Computed values

Al6Rh2IrCo2Ru [Pmm2, no. 25]; DFT (r2SCAN); density 8.529 g/cm3; mean NN distance 2.515 Å; a 2.942 Å; lattice constant b 5.847 Å; lattice parameter c 8.816 Å; Ir-site bond length averaged over the 14 nearest neighbours 2.740 Å
RuPdEuGe2 [I-4m2, no. 119]; DFT (PBEsol); density 9.291 g/cm3; mean NN distance 2.607 Å; a 4.136 Å; lattice parameter c 10.55 Å; Eu-site bond length averaged over the 16 nearest neighbours 3.278 Å
PbCaCl4 [C2/m, no. 12]; r²SCAN+rVV10; density 3.705 g/cm3; mean NN distance 2.771 Å; a 13.46 Å; lattice constant b 4.176 Å; lattice parameter c 7.345 Å; lattice angle β of the conventional cell 122.4 degrees
C12H24N2Se2 [P-1]; HSE06+D3; density 1.579 g/cm3; mean NN distance 1.133 Å; a 4.700 Å; lattice constant b 6.171 Å; lattice parameter c 13.85 Å; average Se-site bond length (first coordination sphere) 1.822 Å